Mo-doped α-Ga2O3 (space group R-3c), 1.56% Mo on the Ga sublattice, 6.5×10²⁰ cm⁻³, periodic array of neutral dopants, at the undoped r2SCAN lattice, no spin-orbit coupling / r2SCAN meta-GGA (remark: not checked against measurements) / projection of the CBM state onto Mo: 0.3 % / conduction band edge spin splitting (minority minus majority): 0.012 eV